NiTeO4 [Imma], (110) facet, 4.3 Å film by HSE06 (remark: not the ground state) → IP 7.48 eV
orthorhombic LaYO3 [Pnma] by DD-RSH-CAM → calculated largest gap near E_F 8.022 eV, calculated ε(lowest unoccupied) − ε(highest occupied) 8.022 eV
In3AlP2Sb2 [Pm], point defect Se_P (next to 1 Al and 3 In), 1 in 8 by HSE06 → calculated largest gap near E_F 0.487 eV, calculated ε(lowest unoccupied) − ε(highest occupied) 0.000 eV
V3Mo3Sb2 [R32], (10-10) surface, 6.1 Å film by r²SCAN+SOC → calculated energy band gap 0.00 eV
KTaN2 [I-42d] by HSE06 → atomic volume 18.5 A^3/atom
HfZr5C2P2 [Amm2] by HSEsol → calculated energy band gap 0.00 eV
FePdP [P4/nmm] by PBEsol+DMFT → largest persistent d-electron local moment in the paramagnet 0.433 μB, largest instantaneous d-electron local moment 1.701 μB, mass enhancement factor 1.481
Zr2Sn3S5Se5 [P1], point defect Cl_S (site 1 of 5), 1 in 10 by HSE06+D3(BJ) (remark: doubtful: it includes the strain energy of another functional's geometry) → substitutional energy -0.73 eV
IrGeP [Pmn2_1] by PET-OMat-S (machine-learned potential) (remark: without LO-TO splitting) → highest optical phonon frequency at Γ 452 1/cm
enargite-type Cu3PS4, point defect Sn_Cu (site 1 of 2), 1 in 12 by HSE06 → calculated largest gap near E_F 1.665 eV, calculated ε(lowest unoccupied) − ε(highest occupied) 0.000 eV
wolframite-type GaTaO4, (010) facet, 11.2 Å film by SevenNet-0+D3(BJ) (machine-learned potential) → surface energy 1.51 J/m²
Co2ZnSi [Fm-3m], (110) facet, 5.9 Å film by PBEsol → workfunction 5.00 eV
RhAl [P2_13] by PBEsol+DMFT → largest persistent d-electron local moment in the paramagnet 0.027 μB, largest instantaneous d-electron local moment 1.124 μB
Pt2Ag, film with its surfaces parallel to the (11-20) planes, about 12 Å thick ({110} on the underlying cubic axes), with Cu for the outermost Ag by HSE06 → density of states within about 0.2 eV of the Fermi energy 0.739 states/eV per atom
TaRuRhGe, film with its surfaces parallel to the (100) planes, about 8 Å thick by HSE06 → density of states within about 0.2 eV of the Fermi energy 0.503 states/eV per atom
CsKAgSb [Ama2], (110) facet, 7.7 Å film by PBEsol → surface energy 0.41 J/m²
GeSb4Se7 [P-3m1], point defect Br_Se (site 3 of 4), 1 in 28 by r²SCAN+rVV10 → substitutional energy 0.16 eV
Ge2Si2C [Cm], (010) facet, 5.4 Å film by PBEsol → surface energy 1.37 J/m²
V3Al [Cmmm], (010) facet, 6.4 Å film by r2SCAN → workfunction 4.72 eV
VIr8Ni2 [C2/m], (100) facet, 13.0 Å film by PBEsol → density of states within about 0.2 eV of the Fermi energy 1.062 states/eV per atom
MnAu12Ag3 [P4/mmm] by r²SCAN+rVV10 → electron spin polarization in an energy window around E_F -6.65 %, largest local spin magnetic moment μ_spin 4.465 μB
Ba4SbTe2Br [I4/mmm], (100) surface, 6.9 Å film by HISS → IP 3.79 eV
Ti2CoGa [P4/mmm], (110) surface, 3.9 Å film by PBEsol → workfunction 4.04 eV
CsH [P6_3/mmc], (10-10) facet, 7.4 Å film by SCAN+rVV10 (remark: doubtful: it includes the strain energy of another functional's geometry) → surface energy 0.23 J/m²